Within rev-vdW-DF2, an ordered monolayer of the alkyne C8H6 (R-C≡CH → RCC* + ½ H2, R = phenyl) on bare Cu(111) surface (2-molecule cell, 4.55 molecules/nm²) (remark: this kind of calculation missed its lab check; such tilts were far too large) is found to have a mean tilt of the tails from the surface normal of 34 degrees.